crystal, case, functional, remark, result
bilayer of GaSe-type GaInS2 (S-Ga-In-S from the bottom) on HfSe2 in AbC BaaB stacking, "sites lettered from the bottom, anions in capitals, strained to a common lattice", r²SCAN+rVV10, not checked against measurements, energy relative to AbC AccA stacking 10.21 meV per unit cell; vdW gap d_vdW (atomic plane to atomic plane) 3.195 Å; dipole potential step (upper vacuum relative to lower vacuum) -424.0 mV; rigid-layer shear (C) mode frequency 12.1 1/cm; interlayer breathing frequency ω_LB in the rigid-layer model 26.3 1/cm; Δn_e transferred from the lower to the upper layer 1.37 ×10¹² cm⁻²
bilayer of GaSe-type GaInS2 (S-In-Ga-S from the bottom) on PtSe2 with its upper layer shifted 1/6 of the cell's long diagonal from AbC CbbC stacking, "sites lettered from the bottom, anions in capitals, strained to a common lattice, AbC AccA is at 1/3", r²SCAN+rVV10, not checked against measurements, energy relative to AbC AccA stacking 50.08 meV per unit cell; vdW gap d_vdW (atomic plane to atomic plane) 3.493 Å; dipole potential step (upper vacuum relative to lower vacuum) 438.5 mV